Computed values

At the r²SCAN level, CsPd2F5 [Imma, orthorhombic] shows a bulk modulus B0 of 40 GPa.